DFT results

| Crystal | Space group | Case | Theory | Remark | Result |
|---|---|---|---|---|---|
| near-interface N DB (backed by 2 Si) in the SiO₂/Si₃N₄ stack | - | 4.9 Å into the amorphous Si3N4 from interface 1, total charge +1, reaction: N-H → bare N + H on a nearby anion | DFT-r2SCAN | one path at one site in one model; the products have a lower arrangement; only H's modes are counted; not checked against measurements | zero-point correction to the forward barrier (with hydrogen) -0.132 eV; zero-point correction to the forward barrier (with deuterium) -0.094 eV; zero-point correction to the reverse barrier (with hydrogen) -0.148 eV; zero-point correction to the reverse barrier (with deuterium) -0.104 eV; zero-point correction to the reaction energy (with hydrogen) 0.015 eV; zero-point correction to the reaction energy (with deuterium) 0.011 eV |
| AlN (aluminum nitride) | P6₃mc, hexagonal | cleavage fracture on a (101̄0) plane decorated with Si_Al substitutional defects, wurtzite phase, Si areal density 1.62 nm⁻², i.e. 1 per 4 in-plane primitive cells, no net charge, cleavage between atomic layers separated by 1.79 Å, mixed Al/N termination on each side | DFT-r2SCAN | - | rigid separation energy (at a rigid opening of 2.2 Å) 4.888 J/m²; rigid separation energy (rigidly separated, far apart) 5.254 J/m² |
| V at the Σ7 symmetric tilt grain boundary with [0001] tilt axis and (213̄0) boundary plane in hcp Ru | - | solute coverage of one atom per 0.61 nm² | DFT-r2SCAN | only its sign was checked against measurements; the host has moments that may be an artifact | Rice-Wang change in the work of separation per solute atom (negative if embrittling) (solute at its most stable site on either fracture surface) 0.06 eV; change in the work of separation per area (solute at its most stable site on either fracture surface) 0.02 J/m² |
| amorphous In-Ga-Zn oxide (In:Ga:Zn = 3:2:1) | - | Ga atom (bonded to 4 O; 2.57 Å from the defect) at interstitial H (charge -1; as H on metal; nearest metals Zn at 1.8 Å, In at 1.9 Å, Ga at 2.6 Å, Ga at 3.0 Å and In at 3.0 Å) | DFT-r2SCAN | such values missed their lab check; a learned potential made the glass; usually not the lowest form at this charge | quadrupole coupling C_Q of ⁷¹Ga -19.9 MHz; field-gradient asymmetry η 0.49 |
| the gas-phase ion-pair formation e⁻ + Nb(O)Et3 → NbEt3⁺ + O⁻ + e⁻ | - | - | r²SCAN-D4//ωB97X-D3(BJ) | not checked against measurements | thermochemical threshold energy at 0 K 11.80 eV |
| clean (111) surface of platinum | - | Mo atom (bonded to 2 O and 2 Cl, and to 2 Pt of the surface) of intact adsorbed MoO2Cl2, surface coverage 0.94 nm⁻² | r²SCAN+rVV10 | partly dissociated, with a bond stretched by over 18% | height above the adsorbate-free surface's top heavy atom 2.3 Å |
| amorphous oxide of In and Zn in the atomic ratio 2:1 | - | In atom (bonded to 6 O; 2.80 Å from the defect) at interstitial H (charge -1; as a hydroxyl; nearest metals Zn at 2.4 Å, Zn at 2.6 Å, In at 2.7 Å, In at 2.8 Å and In at 2.8 Å) | DFT-r2SCAN | such values missed their lab check, which had only other elements; a learned potential made the glass; it may ionize in a larger cell; metals trap two of the electrons, and in HSE06 such forms are almost never as stable as charge +1 | quadrupole coupling C_Q of ¹¹⁵In -179 MHz; field-gradient asymmetry η 0.32 |
| amorphous oxide of Ga and Zn in the atomic ratio 5:1 | - | O atom (bonded to 3 Ga; 3.03 Å from the defect) at interstitial H (charge -1; as a hydroxyl; nearest metals Ga at 2.4 Å, Ga at 2.5 Å, Ga at 2.6 Å, Ga at 3.1 Å and Ga at 3.2 Å) | DFT-r2SCAN | such values missed their lab check; a learned potential made the glass; metals trap two of the electrons; includes a lasting rearrangement of the glass | quadrupole coupling C_Q of ¹⁷O 4.50 MHz; field-gradient asymmetry η 0.45 |
| the reaction Mo((CH3)3CN)2Cl2* → Mo((CH3)3CN)2Cl* + Cl* on Mo(110) precovered with 11.4 Si per nm² | - | 1.75 nm² cell | harmonic transition-state theory on RPBE//rev-vdW-DF2 | the surface itself rearranges; an adsorbed state may be short-lived; may be too fast, as any rise to the separated fragments isn't counted; the reactant is unbound in this method, so this means little | log10 of the forward rate constant in s⁻¹ (200 °C) 10.6; log10 of the forward rate constant in s⁻¹ (300 °C) 11.0; log10 of the forward rate constant in s⁻¹ (400 °C) 11.3 |
| adsorbate-free cubic-phase TaN(100) with structural distortion | - | surface Ta atom (bonded to 5 N, and to N of the adsorbate; 0.5 Å below the adsorbate-free surface's top heavy atom; one of 2 alike) beside intact adsorbed Sn(NMe2)4, surface coverage 0.65 nm⁻² | RPBE ΔSCF on r²SCAN+rVV10 geometries | its lab check passed, but had no case like this; the thin slab distorts; the surface is metastable, as it has a lower form; the slab is probably too thin, so it may be 0.4 eV off; at best metastable, as a reacted form is lower | core-level Ta 4f7/2 binding-energy shift (relative to the substrate's own line) -0.16 eV |
| MoSi2 | I4/mmm | Fe on Mo's site | RPBE on r²SCAN geometries | not checked against measurements; may not be converged with the cell's size | solution energy (against bulk Fe and bulk Mo) 1.35 eV |
| pyridine adsorbed on diamond(111), with one H on each top C atom | - | not dissociated, surface concentration 1.14E14 cm-2 | r²SCAN+rVV10 | not checked against measurements | adsorption energy (negative if bound) -0.42 eV |
| the reaction (CH3)2NNH2* → N(CH3)2* + NH2* on Rh(111) precovered with 6.0 Cl per nm² | - | 1.01 nm² cell | harmonic transition-state theory on r²SCAN+rVV10//rev-vdW-DF2 | the same calculation in rev-vdW-DF2 missed its lab check on clean surfaces' barriers; the layer rearranges into a higher form than its reference, and a lower one may exist; any barrier to entering the layer is left out; the slab's lower magnetic state isn't used; may be too fast, as any rise to the separated fragments isn't counted | log10 of the reaction probability per collision from the gas (300 °C, if the layer doesn't block it) 0.0 |
| Ti₂N (titanium nitride) | P4₂/mnm, tetragonal | Bi_{Ti} center, rich limits from the elemental reference phases or the onset of spontaneous vacancy formation, neglecting secondary compound phases | DFT-r2SCAN | not checked against measurements | solution energy (Ti-rich, Bi from bulk Bi) 5.66 eV; solution energy (N-rich, Bi from bulk Bi) 3.45 eV |
| amorphous oxide of Ga and Zn in the atomic ratio 1:2 | - | O atom (bonded to 2 Ga and 1 Zn; 3.05 Å from the defect) at interstitial H (charge +1; as a hydroxyl; nearest metals Ga at 2.3 Å, Zn at 2.4 Å, Ga at 2.4 Å, Ga at 2.6 Å and Zn at 2.7 Å) | LAK on r²SCAN geometries | such values missed their lab check; a learned potential made the glass; the sign means little, as η is near 1 | quadrupole coupling C_Q of ¹⁷O -4.77 MHz |
| oxygen vacancy near the a-SiO₂/β-Ga₂O₃(2̄01) interface | - | 0.9 Å from interface 2 on the β-Ga₂O₃ side, 3-fold Ga-coordinated site | HISS | one site in one model; a metastable level in HSE06; not converged with the cell's size; the same calculation in HSE06 missed its lab check | transition level above valence band of β-Ga2O3 (+2/+1) 3.65 eV |